First-principles data

Q: What does HSE06 give for a (10-10) slab of Ag6LaSr2 (thickness ≈ 14 Å, indexed as {11-20} in the underlying hexagonal cell, Au substituted for the outermost Ag)?
A: The work function is 3.26 eV.

Q: What does PBEsol give for Zn3Pd2Sc3 (P-62m, No. 189)?
A: The formation energy is -0.58 eV/atom.

Task: estimate the OFR2 result for neutral Sb(Ti) in Ti2Hf3Sb3 (P6_3/mcm, No. 193) (32-atom supercell, referenced to the pure elements) (remark: doubtful: it includes the strain energy of another functional's geometry).
Answer: formation energy 3.19 eV

Task: estimate the r2SCAN result for neutral V(Si) (site 1 of 6) in Si6C5Ge (Pm, No. 6) (24-atom supercell, referenced to the pure elements) (remark: doubtful).
Answer: formation energy 0.30 eV

Q: What does HSE12s give for a freestanding sheet of TeAsCl (remark: doubtful)?
A: The ionization energy is 5.80 eV.

Task: estimate the r2SCAN result for CoAg (P3m1).
Answer: formation energy 0.27 eV/atom

Q: What does PBEsol give for a neutral Pb vacancy in PdPbF6 (R-3m) (32-atom cell)?
A: The calculated widest gap near the Fermi level is 1.518 eV and the calculated gap between filled and empty levels is 0.000 eV.

Task: estimate the mBEEF result for the (100) surface of KIO2F2 (Pca2_1, No. 29) (4.1 Å thick layer) (remark: doubtful: it includes the strain energy of another functional's geometry).
Answer: surface energy 0.21 J/m2

Task: estimate the r2SCAN result for GaInAg2SeTe3 (P1, No. 1).
Answer: hole mass (harmonic mean over directions) 0.177 m_e, shear modulus (Hill average) 15.84 GPa, Young's modulus (Hill average) 42.62 GPa, energy of mixing from Ag2Ga2SeTe3 and Ag2In2SeTe3 in the C2 structure 1.306 meV/atom, Poisson's ratio (Hill average) 0.346 and longitudinal speed of sound in a polycrystal 3.400 km/s

Task: estimate the SOGGA result for the (110) surface of CsClF (I4/mmm, No. 139) (12.0 Å thick layer) (remark: doubtful: it includes the strain energy of another functional's geometry).
Answer: surface energy 0.10 J/m2

Task: estimate the PBEsol result for Nb(Ti) (next to 12 Ti) in ZnTi4 (I4/mmm, No. 139) (substituted fraction x = 1/20).
Answer: substitution energy 0.16 eV

Q: What does HSE06 give for Mn4PSb2As (Pm, No. 6)?
A: The density of states within about 0.4 eV of the Fermi level is 0.425 states/eV per atom, the spin polarisation near the Fermi level is -17.59 % and the largest spin moment on one atom is 3.511 μB.

Q: What does HSE06 give for Cd(In) (site 1 of 2) in Ga2In3P2Sb3 (C2, No. 5) (substituted fraction x = 1/9)?
A: The calculated widest gap near the Fermi level is 0.768 eV and the calculated gap between filled and empty levels is 0.000 eV.

Task: estimate the mBEEF result for P substituting for N (next to 1 C) in MnC4N6 (P42/mnm) (1 in 24) (remark: not the ground state; doubtful: it includes the strain energy of another functional's geometry).
Answer: substitution energy 1.63 eV

Q: What does WC give for the (110) surface of LaCu2F6 (C2/m) (3.7 Å film) (remark: doubtful: it includes the strain energy of another functional's geometry)?
A: The surface energy is 0.33 J/m2.

Q: What does r2SCAN give for Pt(B) in cubic BAs (F-43m, No. 216) (substituted fraction x = 1/27)?
A: The lattice constant a is 4.819 Å, the mean distance from the doped site to its 4 nearest neighbours is 2.319 Å and the change in volume per atom is 2.239 %.